First-principles data

When TiCl2* decomposition to TiCl* + Cl* on the Si termination of C49-TiSi2(021) in the a < c < b cell setting is calculated with optB88-vdW//rev-vdW-DF2 (remark: the same calculation in rev-vdW-DF2 missed its lab check), the activation energy (Ea) relative to the adsorbed reactant state is 0.27 eV.

We ran PBEsol on the band of the bend of SiH bonded to Ge and two Si (2 modes per cell) at the reacting site after the step SiH4(g) → SiH3* + H* (at two bonded surface atoms (bare Ge and bare Ge)) on H/Si(110) (H-capped everywhere but the reacting site) (1.3 nm² supercell) (remark: not checked against measurements; the product may have lower forms) and found that its per-cell infrared absorption intensity for light polarized normal to the surface is 1.2 km/mol.